Calculated properties

We ran DFT (r2SCAN) on O on F's site next to interstitial F in CaF2 in Fm-3m (charge -1, C3v symmetry, atom: the defect's O, with 1 F and 4 Ca as neighbours) and found that its Einstein frequency along the stiffest axis (all other atoms fixed) is 420 1/cm, its ν̃_E (intermediate-stiffness axis, all other atoms fixed) is 301 1/cm and its Einstein wavenumber along the softest principal axis (all other atoms fixed) is 300 1/cm.

When H_i-V_Sr in tetragonal strontium titanate in No. 140 (charge -1, Cs symmetry, atom: the defect's H, with 1 O as neighbours) is calculated with DFT (r2SCAN) (remark: the perfect host has unstable modes in r2SCAN), the Einstein frequency along the stiffest axis (all other atoms fixed) is 3609 1/cm, the ν̃_E (intermediate-stiffness axis, all other atoms fixed) is 847 1/cm and the Einstein wavenumber along the softest principal axis (all other atoms fixed) is 552 1/cm.

We ran DFT (r2SCAN) on H_i-H_i in 3C-silicon carbide (3C polytype, charge 0, Cs symmetry, atom: the defect's H nearest to C, with 1 C and 1 Si as neighbours) and found that its Einstein frequency along the stiffest axis (all other atoms fixed) is 3172 1/cm, its ν̃_E (intermediate-stiffness axis, all other atoms fixed) is 471 1/cm and its Einstein wavenumber along the softest principal axis (all other atoms fixed) is 436 1/cm.

We ran DFT (r2SCAN) on N on P's site next to interstitial H in zinc-blende GaP in F-43m (charge -1, C2v symmetry, atom: the defect's N, with 4 Ga and 1 H as neighbours) (remark: the cell may be too small) and found that its Einstein frequency along the stiffest axis (all other atoms fixed) is 524 1/cm, its ν̃_E (intermediate-stiffness axis, all other atoms fixed) is 517 1/cm and its Einstein wavenumber along the softest principal axis (all other atoms fixed) is 403 1/cm.

We ran HSE06 at r2SCAN's lattice on P_Si-F_O in sinoite (disilicon dinitride oxide) (charge -2, C1 symmetry, atom: the defect's F, with 1 Si as neighbours) and found that its Einstein frequency along the stiffest axis (all other atoms fixed) is 735 1/cm.

We ran DFT (r2SCAN) on C_i-Mg_C in diamond (carbon) (charge -2, C1 but nearly Cs symmetry, atom: the defect's C, with 4 C and 1 Mg as neighbours) (remark: the defect has a further local mode, which wasn't calculated) and found that its Einstein frequency along the stiffest axis (all other atoms fixed) is 1125 1/cm, its ν̃_E (intermediate-stiffness axis, all other atoms fixed) is 956 1/cm and its Einstein wavenumber along the softest principal axis (all other atoms fixed) is 905 1/cm.

When As on Ga's site next to C on As's site in zinc-blende GaAs in F-43m (charge +1, C3v symmetry, atom: the defect's C, with 1 As and 3 Ga as neighbours) is calculated with DFT (r2SCAN), the Einstein frequency along the stiffest axis (all other atoms fixed) is 503 1/cm, the ν̃_E (intermediate-stiffness axis, all other atoms fixed) is 503 1/cm and the Einstein wavenumber along the softest principal axis (all other atoms fixed) is 481 1/cm.

When V_O-Si_Hf in hafnon (hafnium silicate) (charge -2, C1 symmetry, atom: the defect's Si, with 3 O as neighbours) is calculated with DFT (r2SCAN), the Einstein frequency along the stiffest axis (all other atoms fixed) is 334 1/cm, the ν̃_E (intermediate-stiffness axis, all other atoms fixed) is 304 1/cm and the Einstein wavenumber along the softest principal axis (all other atoms fixed) is 284 1/cm.

We ran DFT (r2SCAN) on O_N-B_Al in wurtzite aluminum nitride (charge 0, Cs symmetry, atom: the defect's B, with 3 N as neighbours) and found that its Einstein frequency along the stiffest axis (all other atoms fixed) is 700 1/cm, its ν̃_E (intermediate-stiffness axis, all other atoms fixed) is 698 1/cm and its Einstein wavenumber along the softest principal axis (all other atoms fixed) is 576 1/cm.

When N_O-Al_Y in C-type yttrium oxide (charge 0, C1 symmetry, atom: the defect's Al, with 3 O and 1 N as neighbours) is calculated with DFT (r2SCAN), the Einstein frequency along the stiffest axis (all other atoms fixed) is 441 1/cm, the ν̃_E (intermediate-stiffness axis, all other atoms fixed) is 415 1/cm and the Einstein wavenumber along the softest principal axis (all other atoms fixed) is 387 1/cm.

We ran RPBE at r2SCAN's lattice on Si on Al's site next to a vacancy of O in θ-Al2O3 in C2/m (charge -1, at a 3-fold site of O, C1 symmetry, atom: the defect's Si, with 3 O and 1 Al as neighbours) and found that its Einstein frequency along the stiffest axis (all other atoms fixed) is 503 1/cm.

We ran RPBE at r2SCAN's lattice on V_O-Si_Hf in ordered Hf0.5Zr0.5O2 in No. 7 (polar orthorhombic phase, Hf and Zr in alternate (001) planes, charge -2, at a 3-fold site of O, C1 symmetry, atom: the defect's Si, with 2 O, 1 Zr and 1 Hf as neighbours) and found that its Einstein frequency along the stiffest axis (all other atoms fixed) is 448 1/cm.

When O_i-Si_Hf in hafnium oxide in No. 29 (charge 0, C1 symmetry, atom: the defect's Si, with 6 O as neighbours) is calculated with DFT (r2SCAN) (remark: the structure may be metastable in r2SCAN), the Einstein frequency along the stiffest axis (all other atoms fixed) is 602 1/cm, the ν̃_E (intermediate-stiffness axis, all other atoms fixed) is 456 1/cm and the Einstein wavenumber along the softest principal axis (all other atoms fixed) is 401 1/cm.

We ran DFT (r2SCAN) on F_i-B_Ga in wurtzite gallium nitride (charge 0, C1 but nearly Cs symmetry, atom: the defect's B, with 1 F and 3 N as neighbours) and found that its Einstein frequency along the stiffest axis (all other atoms fixed) is 954 1/cm, its ν̃_E (intermediate-stiffness axis, all other atoms fixed) is 650 1/cm and its Einstein wavenumber along the softest principal axis (all other atoms fixed) is 632 1/cm.

We ran hybrid DFT (HSE06) on O_N-O_N in hexagonal boron nitride (at the measured lattice, charge 0, C1 symmetry, atom: the defect's O with the longer distance to its nearest B, with 2 B as neighbours) and found that its Einstein frequency along the stiffest axis (all other atoms fixed) is 967 1/cm.

When H_i-V_O in cubic scandium oxide (charge -1, C1 symmetry, atom: the defect's H, with 3 Sc and 2 O as neighbours) is calculated with DFT (r2SCAN), the Einstein frequency along the stiffest axis (all other atoms fixed) is 1508 1/cm, the ν̃_E (intermediate-stiffness axis, all other atoms fixed) is 1000 1/cm and the Einstein wavenumber along the softest principal axis (all other atoms fixed) is 686 1/cm.